First-principles data

monoclinic SnSiGe4C2 in Pm, No. 6
functional: PET-OMat-S (machine-learned potential)
remark: doubtful: the cell and its end members may not have kept one structure
energy relative to the composition-weighted average of SnSi5C2 and SnGe5C2 in their Pmm2 forms: -3.842 meV/atom

monoclinic SnSi3Ge2C2 in Pm, No. 6
functional: hybrid DFT (HSE06)
remark: doubtful: it includes the strain energy of another functional's geometry
energy relative to the composition-weighted average of SnSi5C2 and SnGe5C2 in their Pmm2 forms: 30.38 meV/atom